* Sr2ZrWO6 (P-1, triclinic): HSE calculated bandgap energy 0.70 eV